Computed values

Cu2GaLaSn (space group P4/nmm) | PBEsol+D3(BJ) (remark: doubtful) | density of states within about 0.2 eV of the Fermi level 0.454 states/eV per atom
Au4AgSn, (010) film, about 13 Å thick (on the ordered crystal's own axes), with In for the outermost Au | sX-LDA | density of states within about 0.2 eV of the Fermi level 0.236 states/eV per atom